First-principles data

O6OsSb2 (P-1) / HSE06 / calculated direct band gap: 1.73 eV
MgNb (C2/m) / r²SCAN / density: 4.90 g/cm^3 / energy relative to competing phases: 39 meV per atom / cohesive energy (E_coh): 4.03 eV/atom / density of states at the Fermi energy: 0.82 per eV per atom
MgRu (C2) / r²SCAN / mean atomic volume: 16 Å3/atom
Fe2O4Pb (P2_1) / HSE06 / calculated band gap Eg: 4.0 eV
Co4Ge4Mo3Zn (I-42m) / HSE06 / calculated band gap Eg: 0.6 eV
Cd4CuO5 (C2/c) / r2SCAN+U / calculated direct band gap: 0.31 eV
AlMn2Nb (Fm-3m), (210) slab / r²SCAN / vacuum work function: 4.0 eV
Mn2CrSbS6 (I212121) / r2SCAN+rVV10 (remark: the magnetic order is undecided) / max. atomic moment: 4.03 Bohr magnetons / magnetic polarization J: 0.17 T / absolute DOS spin polarization at EF: 100 % / energy change from FM to the most stable non-FM ordering: -3 meV per magnetic atom
BaMn2Cr2F12 (R3m) / r²SCAN / ΔHf: -3.2 eV/atom
Rb2CuVO4 (C2/c) / r²SCAN / density: 3.58 g/cm^3 / energy relative to competing phases: 37 meV per atom / cohesive energy (E_coh): 4.74 eV/atom
Mn7Ni8Sb8Ti (F-43m) / r²SCAN / density: 7.58 g/cm^3 / energy relative to competing phases: 2 meV per atom / cohesive energy (E_coh): 3.95 eV/atom / density of states at the Fermi energy: 0.30 per eV per atom
chromium monosilicide (I4_1md) / r²SCAN / calculated band gap Eg: 0.0 eV; vs expt.: CrSi (P213): band gap = 0 eV (metallic, no gap)
γ-sodium ferrite / the RPA on the spins' coupling (on r2SCAN+U's orbitals) / RPA ferromagnetic stabilization energy: -303 meV per magnetic atom / superexchange interaction via one bridging anion in the random-phase approximation: -75.6 meV
W4CrFePtCu (P4/nmm) / r²SCAN (remark: the magnetic order is undecided) / magnetization M: 0.0 μB per atom
silver metasilicate (Aem2), (010) slab / r²SCAN / specific surface energy: 0.3 J m-2
Co2Fe3 (R-3m), double counting: fixed, kelvin: 600 / r2SCAN+DMFT at 600 K with a fixed double counting, paramagnetic / DMFT bandgap Eg in the PM phase: 0.0 eV / maximum persistent local moment μ_loc (one Cartesian component, paramagnetic DMFT): 2.17 Bohr magnetons / maximum instantaneous local moment along a single axis (DMFT): 2.54 Bohr magnetons